Computed values

1. RhAgZn₄ [C2/m]: r²SCAN plasma frequency 6.57 eV, rms Fermi velocity 9.08 ×10⁵ m/s, resistivity times mean free path 10.8 ×10⁻¹⁶ Ω m², lowest plasma frequency 5.87 eV, highest plasma frequency 7.03 eV, resistivity times mean free path along best axis 9.49 ×10⁻¹⁶ Ω m²
2. CaScZn₄ [Pmmm]: r²SCAN states at the Fermi level 0.47 per eV per atom
3. Mg₃CrH₈ [P2₁2₁2₁]: r²SCAN energy above hull 0.0 meV/atom, cohesive energy 2.49 eV/atom, density 2.29 g/cm³
4. Mn(NH₂SO₃)₂·4H₂O [P2₁/c]: r2SCAN+U+rVV10 electron effective mass 0.50 m_e